Relaxed structures from a DFT study of these cases:
- bulk polar (Pca21) ZrO2; stress-free
- bulk rock-salt TiN; stress-free
- a shorted capacitor of polar (Pca21) ZrO2 (001) between Ti-ended TiN(111) electrodes; 8 cation planes thick, rock-salt TiN strained to fit the film, abrupt single-domain model

They can include metastable forms, forms that only their symmetry keeps from distorting, and reference structures, such as a clean host or a free molecule. Many lattices were held, and may come from another functional. Learned potentials proposed many of the starting structures, and made any amorphous part.

A periodic stack of film and electrode (30 N, 93 O, 40 Ti and 48 Zr atoms), relaxed in r2SCAN+rVV10 with its third lattice vector free:
211
Lattice="5.2694 0 0 0 15.1772 0 -1.8928 3.3079 29.9462" pbc="T T T"
Zr 0.001 5.022 0.019
O 0.927 1.512 0.727
O 3.546 5.968 0.739
O 3.569 11.051 0.778
O 0.948 11.557 0.838
O 3.553 0.911 0.932
O 0.911 6.585 0.891
O 4.177 3.534 1.062
O 1.538 3.948 1.065
O 4.097 8.585 1.078
O 4.089 13.648 1.088
O 1.423 14.084 1.1
O 1.493 8.979 1.192
Zr 0.175 2.497 2.432
Zr 2.811 4.98 2.438
Zr 2.819 10.023 2.449
Zr 0.174 12.672 2.449
Zr 0.176 7.672 2.493
Zr 2.806 15.009 2.486
O 4.566 5.982 3.24
O 4.559 0.912 3.322
O 1.921 1.499 3.255
O 1.926 6.582 3.307
O 4.581 11.031 3.281
O 1.941 11.653 3.286
O 3.827 3.591 3.666
O 1.192 3.892 3.666
O 3.844 8.654 3.715
O 3.857 13.678 3.726
O 1.205 14.016 3.725
O 1.221 8.99 3.758
Zr 2.515 2.555 4.978
Zr -0.118 4.94 4.973
Zr 2.505 7.631 5.03
Zr -0.131 10.004 5.031
Zr 2.503 12.672 5.029
Zr -0.127 15.047 5.033
O 3.388 0.893 5.797
O 0.765 1.538 5.782
O 3.397 5.956 5.77
O 0.753 6.604 5.791
O 3.384 11.011 5.809
O 0.752 11.661 5.809
O 4.109 3.572 6.238
O 1.475 3.926 6.239
O 4.092 8.629 6.292
O 1.457 8.99 6.309
O 4.093 13.681 6.295
O 1.46 14.042 6.292
Zr 0.185 2.566 7.531
Zr 2.821 4.939 7.529
Zr 0.19 7.626 7.564
Zr 2.821 9.99 7.579
Zr 0.185 12.679 7.576
Zr 2.822 15.048 7.562
O 1.942 1.546 8.31
O 4.584 5.947 8.301
O 1.947 6.615 8.321
O 4.579 11.004 8.346
O 1.948 11.667 8.336
O 4.58 16.068 8.326
O 3.868 3.572 8.794
O 1.232 3.93 8.793
O 3.869 13.685 8.846
O 1.238 14.042 8.844
O 3.873 8.627 8.854
O 1.234 8.989 8.862
Zr 2.517 2.563 10.069
Zr -0.122 4.942 10.078
Zr 2.492 7.635 10.113
Zr -0.14 9.984 10.13
Zr 2.507 12.676 10.119
Zr -0.129 15.042 10.103
O 0.759 1.538 10.848
O 3.369 5.943 10.813
O 0.754 6.608 10.891
O 3.378 10.999 10.893
O 0.739 11.668 10.869
O 3.395 16.074 10.883
O 4.097 3.574 11.337
O 1.463 3.919 11.321
O 4.077 8.618 11.419
O 1.446 8.993 11.425
O 4.097 13.683 11.392
O 1.461 14.042 11.394
Zr 0.194 2.564 12.599
Zr 2.813 4.952 12.595
Zr 2.848 15.033 12.65
Zr 0.212 7.654 12.686
Zr 2.846 9.976 12.694
Zr 0.206 12.67 12.661
O -0.691 5.927 13.314
O 1.934 1.531 13.418
O 1.966 11.691 13.411
O 1.923 6.594 13.502
O -0.678 10.99 13.462
O -0.693 16.079 13.458
O 1.277 3.949 13.832
O 3.905 3.557 13.872
O 3.938 13.648 13.941
O 3.917 8.574 13.999
O 1.296 9.048 14.003
O 1.291 14.078 13.951
Zr 2.465 2.606 15.134
Zr -0.192 4.94 15.109
Zr 2.446 12.711 15.214
Zr -0.183 15.006 15.211
Zr 2.384 7.669 15.287
Zr -0.239 9.934 15.279
O 3.797 6.306 16.003
O 1.123 11.348 16.107
O 3.79 16.431 16.141
O 3.766 11.34 16.169
O 1.146 16.392 16.17
O 1.128 3.74 16.284
O 1.135 6.252 16.266
O 3.784 3.788 16.378
O 1.158 13.857 16.485
O 3.781 13.883 16.463
O 1.045 8.807 16.582
O 3.668 8.818 16.567
Zr -0.154 2.477 17.449
Zr 2.476 15.291 17.445
Zr -0.235 7.349 17.504
Zr 2.377 4.893 17.576
Zr 2.424 10.239 17.592
Zr -0.174 12.563 17.575
O 3.302 6.446 18.74
O 3.271 12.201 18.705
O 0.665 10.877 18.759
Ti 1.414 3.275 19.999
Ti -1.194 4.824 20.017
Ti 1.513 12.388 20.029
Ti 1.49 6.367 20.055
Ti -1.271 7.79 20.137
Ti 1.346 9.431 20.145
Ti -1.154 10.839 20.057
Ti -1.262 13.826 20.07
Ti 1.377 15.413 20.102
Ti -1.238 16.916 20.062
N -0.337 3.268 21.147
N -0.383 15.403 21.146
N 2.277 16.923 21.148
N 2.312 4.795 21.171
N -0.318 6.324 21.178
N 2.263 7.861 21.194
N -0.376 9.335 21.216
N 2.308 10.873 21.223
N -0.335 12.386 21.203
N 2.28 13.909 21.191
Ti 3.164 3.273 22.342
Ti 0.527 4.782 22.333
Ti 3.172 6.306 22.39
Ti 0.549 7.836 22.382
Ti 3.179 9.349 22.379
Ti 0.508 10.878 22.417
Ti 3.126 12.391 22.418
Ti 0.535 13.917 22.368
Ti 3.184 15.412 22.37
Ti 0.532 16.946 22.365
N 1.411 3.268 23.597
N -1.213 4.77 23.582
N 1.415 6.291 23.589
N -1.23 7.821 23.598
N 1.402 9.359 23.61
N -1.234 10.88 23.616
N 1.402 12.399 23.621
N -1.224 13.907 23.618
N 1.408 15.423 23.614
N -1.224 16.937 23.607
Ti 2.304 4.775 24.814
Ti -0.348 6.293 24.817
Ti 2.279 7.832 24.829
Ti -0.37 9.358 24.838
Ti 2.283 10.864 24.844
Ti -0.325 12.399 24.838
Ti -0.337 3.266 24.861
Ti 2.279 13.911 24.874
Ti -0.354 15.422 24.872
Ti 2.3 16.948 24.858
N 3.167 3.276 26.039
N 0.533 4.789 26.039
N 3.186 6.299 25.97
N 0.546 7.822 25.97
N 3.135 9.338 26.01
N 0.489 10.872 26.044
N 3.14 12.385 26.049
N 0.559 13.929 26.058
N 3.206 15.403 26.099
N 0.535 16.949 26.067
Ti -1.191 7.809 27.048
Ti 1.46 6.309 27.069
Ti 1.373 9.348 27.112
Ti -1.165 13.828 27.139
Ti 1.454 15.458 27.118
Ti 1.443 3.299 27.196
Ti -1.292 4.817 27.155
Ti -1.321 10.844 27.161
Ti 1.327 12.377 27.182
Ti -1.202 16.952 27.187
O -0.339 6.378 28.288
O 2.321 7.82 28.281
O 2.242 4.889 28.443
O -0.405 9.329 28.399
O 2.163 10.815 28.392
O -0.457 12.255 28.477
Zr 0.739 5.734 29.927
Zr 0.615 10.885 29.871
Zr 3.312 13.381 29.91
Zr 0.635 15.938 29.921
Zr 3.27 18.405 29.87

A periodic stack of film and electrode (30 N, 93 O, 40 Ti and 48 Zr atoms), relaxed in r2SCAN+rVV10 with its third lattice vector free:
211
Lattice="5.2694 0 0 0 15.1772 0 0.8351 5.1794 30.0865" pbc="T T T"
Zr 2.508 7.57 0.002
Zr 2.602 12.632 0.071
O 3.479 0.905 0.7
O 0.881 11.642 0.747
O 0.864 1.561 0.752
O 3.537 6.041 0.831
O 0.892 6.567 0.815
O 3.507 11.051 0.869
O 4.069 3.548 1.1
O 1.44 3.989 1.106
O 4.083 8.616 1.136
O 1.454 9.025 1.126
O 1.486 14.087 1.067
O 4.124 13.684 1.167
Zr 0.184 2.595 2.451
Zr 2.807 4.951 2.461
Zr 0.173 7.597 2.479
Zr 2.812 9.967 2.507
Zr 0.174 12.642 2.466
Zr 2.821 15.079 2.46
O 4.579 0.906 3.198
O 1.939 1.56 3.227
O 1.948 11.657 3.236
O 4.564 5.964 3.293
O 1.929 6.591 3.29
O 4.578 11.006 3.286
O 3.855 3.581 3.711
O 1.22 3.934 3.721
O 3.856 8.618 3.747
O 1.216 8.971 3.735
O 3.849 13.702 3.71
O 1.217 14.041 3.672
Zr 2.499 2.572 5.011
Zr 5.136 4.933 5.035
Zr 2.499 7.61 5.046
Zr 5.135 9.977 5.046
Zr 2.512 12.675 5.006
Zr 5.142 15.054 4.987
O 0.737 1.565 5.745
O 0.74 11.67 5.745
O 3.37 16.055 5.719
O 3.382 5.944 5.807
O 0.747 6.601 5.814
O 3.373 10.989 5.777
O 4.092 13.682 6.247
O 1.452 14.052 6.235
O 4.081 3.56 6.284
O 1.453 3.936 6.291
O 4.084 8.609 6.315
O 1.449 8.984 6.307
Zr 5.444 12.67 7.535
Zr 2.812 15.054 7.525
Zr 5.461 2.571 7.558
Zr 2.82 4.93 7.584
Zr 5.461 7.617 7.598
Zr 2.829 9.974 7.582
O 4.591 16.049 8.241
O 1.953 1.57 8.283
O 4.582 5.939 8.345
O 4.587 10.979 8.308
O 1.956 11.676 8.254
O 1.947 6.606 8.36
O 3.879 3.563 8.845
O 3.866 13.68 8.773
O 1.233 14.047 8.769
O 1.239 3.938 8.851
O 3.878 8.607 8.876
O 1.246 8.985 8.872
Zr 5.141 15.054 10.045
Zr 2.488 2.587 10.111
Zr 5.139 4.929 10.139
Zr 5.119 9.958 10.139
Zr 2.509 12.666 10.053
Zr 2.499 7.629 10.16
O 0.724 11.677 10.758
O 3.358 16.051 10.752
O 0.725 16.743 10.829
O 3.386 5.944 10.901
O 0.751 6.603 10.927
O 3.36 10.981 10.854
O 4.075 13.689 11.284
O 1.44 14.038 11.282
O 4.077 3.566 11.399
O 1.445 3.944 11.413
O 4.077 8.599 11.446
O 1.438 8.992 11.436
Zr 5.419 12.657 12.544
Zr 2.783 15.071 12.543
Zr 5.456 2.567 12.663
Zr 2.828 4.951 12.694
Zr 5.488 7.612 12.733
Zr 2.835 9.974 12.702
O 1.907 11.667 13.31
O 4.539 16.058 13.298
O 1.951 16.751 13.344
O 4.602 10.97 13.354
O 4.588 5.943 13.513
O 1.981 6.629 13.496
O 3.813 13.691 13.785
O 1.178 14.033 13.785
O 3.891 3.545 13.96
O 1.262 3.97 13.977
O 3.927 8.578 14.021
O 1.288 9.004 14.02
Zr 2.444 12.743 15.087
Zr 5.076 14.987 15.082
Zr 5.058 9.996 15.244
Zr 2.399 17.756 15.22
Zr 5.09 4.824 15.276
Zr 2.501 7.727 15.34
O 3.296 10.991 15.699
O 0.661 16.731 15.708
O 1.121 6.311 16.102
O 0.8 11.561 16.104
O 3.423 16.195 16.063
O 1.427 14.194 16.247
O 3.793 6.24 16.274
O 4.057 13.553 16.254
O 3.77 3.671 16.48
O 1.169 8.925 16.546
O 1.15 3.748 16.62
O 3.867 8.82 16.659
Zr 4.948 17.34 17.404
Zr 2.334 10.428 17.451
Zr 2.457 5.191 17.599
Zr 5.207 7.42 17.58
Zr 5.641 13.069 17.693
Zr 3.003 14.716 17.677
O 0.768 5.545 18.854
O 0.888 11.419 18.927
O 3.48 16.371 18.904
O 3.432 4.018 19.054
O 3.499 10.161 19.075
O 0.767 17.704 19.074
Ti 4.38 5.614 20.153
Ti 1.654 7.05 20.152
Ti 4.416 11.603 20.222
Ti 1.769 13.125 20.228
Ti 4.401 14.644 20.22
Ti 1.747 16.193 20.202
Ti 1.661 4.025 20.252
Ti 4.317 8.641 20.266
Ti 1.733 10.111 20.321
Ti 4.269 17.771 20.285
N 2.583 5.576 21.316
N 2.584 8.578 21.333
N 2.636 14.658 21.336
N 5.233 16.195 21.31
N 5.189 4.068 21.363
N 5.219 7.091 21.358
N 5.229 10.109 21.377
N 2.633 11.621 21.359
N 5.28 13.138 21.363
N 2.553 17.7 21.369
Ti 3.454 4.065 22.53
Ti 0.804 5.578 22.524
Ti 3.453 7.091 22.519
Ti 0.852 8.581 22.53
Ti 3.487 13.147 22.526
Ti 0.856 14.658 22.509
Ti 3.464 16.172 22.511
Ti 0.845 17.687 22.523
Ti 3.496 10.116 22.58
Ti 0.856 11.631 22.562
N 1.717 16.169 23.748
N 4.337 17.711 23.745
N 1.699 19.244 23.748
N 4.328 5.581 23.763
N 1.709 7.089 23.767
N 4.357 8.595 23.787
N 1.732 10.112 23.791
N 4.364 11.632 23.789
N 1.735 13.141 23.775
N 4.362 14.654 23.759
Ti 2.569 5.586 25.002
Ti 5.224 7.082 25.008
Ti 2.596 8.6 25.03
Ti 5.243 10.112 25.032
Ti 2.618 11.63 25.039
Ti 5.253 13.144 25.024
Ti 2.596 14.653 25.002
Ti 5.217 16.181 24.952
Ti 2.566 17.708 24.963
Ti 5.221 19.23 24.965
N 0.835 17.705 26.11
N 0.804 5.58 26.187
N 3.453 7.081 26.2
N 0.853 8.592 26.233
N 3.515 10.11 26.246
N 0.856 11.629 26.237
N 3.482 13.151 26.211
N 0.83 14.663 26.189
N 3.474 16.184 26.162
N 3.45 19.234 26.17
Ti 1.663 16.226 27.233
Ti 4.398 17.696 27.219
Ti 4.338 5.557 27.314
Ti 1.719 7.072 27.335
Ti 4.369 8.573 27.321
Ti 1.751 10.111 27.307
Ti 4.371 11.642 27.327
Ti 4.373 14.688 27.317
Ti 1.633 19.215 27.256
Ti 1.748 13.161 27.351
O 2.6 17.712 28.352
O 5.204 16.286 28.461
O 5.078 19.138 28.547
Zr 3.373 7.736 30.06
Zr 5.977 10.198 30.062
Zr 5.993 15.172 30.073
Zr 6.007 20.339 30.066
